Computed values

According to r²SCAN+rVV10, Y3C4Br2 (space group C2/m) has a mean plasma frequency within the layers of 4.08 eV.

According to derived from a sum over the Fermi surface (r²SCAN on LDA's structure, without spin-orbit coupling), ordered Ta0.5Nb0.5Te2 (space group P2/m, No. 10) has a mean plasma frequency within the layers of 4.41 eV.

According to r²SCAN+rVV10, Zr2NCl2 (space group P-3m1) has a mean plasma frequency within the layers of 5.26 eV.

At the derived from a sum over the Fermi surface (r²SCAN on LDA's structure, without spin-orbit coupling) level, Ta3Te2 (space group I4/mmm, No. 139) shows a mean plasma frequency within the layers of 5.27 eV.